the gas-phase reaction MoCpH(CO)3 + NH3 → MoH(NH2)(CO)3 + CpH
functional: PBE0-D3(BJ)
remark: not checked against measurements
reaction enthalpy at 298 K: 223.6 kJ/mol
reaction entropy at 298 K and 1 bar: 34 J/(mol K)

alpha-quartz SiO2 (P3221), interstitial Fe, net spin 3 μB at charge -1 and 2 μB at charge -2, in a metastable form at charge -1
functional: r2SCAN + one-dimensional multiphonon theory with HSE06 coupling
remark: the repulsion is overstated; such values missed their lab check badly, and real capture can be far faster
direct multiphonon capture cross-section at 300 K (electron capture at charge -1): 2.2e-19 cm²